* Ta4Rh5In in P4/mmm, (110) surface, 6.1 Å film: HSE12s (remark: doubtful: it includes the strain energy of another functional's geometry) γ_surf 2.43 J/m2
* Ta-Pt compound Ta5Pt in C2/m, #12, (100) facet, 19.3 Å film: SG4 work function Φ 4.08 eV